Simulation summary

At the HSE06 level, a Zn vacancy neighboring a Sn dopant on a Zn site in ZnO (charge +2, spin 1, about Cs symmetry, nucleus: Zn with 4 O at 1.97 to 1.98 Å, 3.55 Å from the atom with the most spin, mean of 2 alike) (remark: the isotropic part lacks core polarization) shows a ⁶⁷Zn isotropic hyperfine interaction A_iso of -0.96 MHz and a b(⁶⁷Zn) (hyperfine convention A∥ = a + 2b) of 0.06 MHz. At the RPBE//rev-vdW-DF2 level, CN-covered Ni-terminated δ-Ni2Si(100), indexed with b < a < c (periodic surface cell of 1.05 square nanometres) (remark: not checked against measurements; the surface itself rearranges; at best metastable in rev-vdW-DF2) shows a mean formation energy per adsorbate at 9.6 per nm², referenced to CH4(g), NH3(g) and H2(g) of 3.49 eV.